First-principles data

compound; symmetry; system; method; remark; E_form [eV per atom]
monoclinic MgCdCl4; C2/m; -; revPBE+D3(BJ); doubtful: it includes the strain energy of another functional's geometry; -1.60
orthorhombic SnSiO4; Pmn21; -; GGA-PBEsol; -; -2.11
BaCaNb2O6; Amm2; -; LDA; doubtful: it includes the strain energy of another functional's geometry; -3.19
monoclinic Ni2GeSi; P21; -; GGA-PBE; -; -0.27
tetragonal NiAuZn2; P4/mmm; -; GGA-PBE; -; -0.20
trigonal Hg2Zn2SeSTe2; P3m1; (1,1) superlattice; GGA-PBEsol; -; -0.32
Sc2AlN3; Immm; -; MS2; doubtful: it includes the strain energy of another functional's geometry; -1.72
VSSe; -; two-dimensional (2D) nanosheet; PBE+D3(BJ); doubtful; -0.72
rhombohedral RbYF4; R-3m; -; GGA-PBEsol; -; -3.71
MgVAsP; P-3m1; 4 + 4 superlattice; GGA-PBE; -; -0.43
beta-W-type Nb3In; -; -; GGA-PBEsol; -; -0.01
trigonal AlInGa2Sb4; P3m1; (1,1) superlattice; PET-OMat-S (machine-learned potential); -; -0.12
orthorhombic Ag2YInTe4; P2221; (2,2) superlattice; PET-OMat-S (machine-learned potential); -; -0.53
hexagonal MgCu2Si; P63/mmc; -; MACE-MPA-0 (machine-learned potential); -; -0.04
trigonal MoWTe2Se2; P3m1; (2,2) superlattice; LDA; -; -0.40
Ni2MnFe; P-6m2; 2 + 2 superlattice; GGA-PBEsol; -; 0.03
hexagonal KSnP; P63mc; -; PET-OMAD-S (machine-learned potential); -; -0.37
tetragonal AgCuIn2Se4; I-4; -; AM05; -; -0.37
monoclinic Ir2Cu3Ni3; P2/m; (1,1) superlattice; r2SCAN+rVV10; doubtful: it includes the strain energy of another functional's geometry; 0.13
HfZrS2SeTe; Pm; 2 + 2 superlattice; LDA; doubtful: it includes the strain energy of another functional's geometry; -1.37
hexagonal Li2CuAgF4; P-6m2; (1,1) superlattice; PET-MAD-S 1.6 (machine-learned potential); -; -2.14
monoclinic Cd4Zn2Se3S3; Pm; (1,1) superlattice; GGA-PBEsol; -; -0.61
orthorhombic Pd2GeSi; Pmn21; -; r²SCAN; doubtful: it includes the strain energy of another functional's geometry; -0.46
monoclinic Cs2AgAuO2; C2/m; (1,1) superlattice; GGA-PBE; -; -0.80